Simulation summary

Formula & System & Theory & Remark & Result \\
\hline
HI on the bare rhodium (111) surface & intact molecule, surface coverage 1.01 nm^-2 & RPBE & at best metastable, as a reacted form is lower in r2SCAN+rVV10 & shortest interfacial I-Rh bond, adsorbate I to substrate Rh 2.71 Å \\
SiI$_2$ adsorbed at the Si-terminated (011) face of MnP-structured RhSi, with axes b < a < c & - & rev-vdW-DF2 & some starts fell apart, so it may be short-lived & nearest-neighbour I_ads–Rh_surf distance 3.16 Å; nearest-neighbour Si_ads–Rh_surf distance 2.33 Å; nearest-neighbour I_ads–Si_surf distance 2.78 Å; maximum I–Si bond distance in the adsorbate 2.71 Å \\